* HfO2 [Pca21], vacancy of Hf, charge -3, spin 1/2, about C1 symmetry: PBEsol on HSE06 geometries (remark: this charge is never the stable one; the electron may be partly the host's own) combined contribution of all hafnium atoms to the net spin magnetisation -0.01 electrons, combined contribution of all oxygen atoms to the net spin magnetisation 1.01 electrons
* GaInO4Zn [P2/m], vacancy on the Ga sublattice next to W on the In site, Ga and Zn ordered in rows, charge +1, spin 1/2, on the In site with 6 O at a mean 2.19 Å, about C1 symmetry, nucleus: W with 7 O at 1.79 to 2.41 Å, part of the defect, 4.52 Å from the atom with the most spin: DD-PBE0 on HSE06 geometries (remark: transition-metal guests' couplings missed their lab check; not fully relaxed; the isotropic part lacks core polarization) anisotropic ¹⁸³W hyperfine coupling constant b (A∥ = a + 2b) -0.03 MHz
* amorphous In-Zn oxide (In:Zn = 1:3), O atom (bonded to 4 Zn at 1.96 to 2.18 Å), defect-free, quenched sample 4: HSE06 on r2SCAN geometries (remark: such values missed their lab check; a learned potential made the glass) ¹⁷O quadrupolar coupling constant C_Q 3.08 MHz
* gaseous BH(OEt)⁻, singlet, anion of: ethoxohydridoboron: ωB97X-D3(BJ) ZPE 2.171 eV